DFT results

gas-phase reaction Si(CH3)3(OCH3) + Si(OH)(NH2)3 → Si(CH3)3(OSi(NH2)3) + CH3OH, second reactant: a molecular model of a silanol on nitride; surface modeled: silicon nitride | ωB97X-D3(BJ) | distance between the newly bonded Si and O atoms in the first product: 1.65 Å | MBO(Si–O) for the new bond in the first product: 1.10 | Hirshfeld (stockholder) charge on the silicon atom at the site of reaction in the first product: 0.45 e | r_H–O (new bond in product 2): 0.96 Å | Mayer bond order (MBO) of the newly formed H–O bond in the second product: 0.98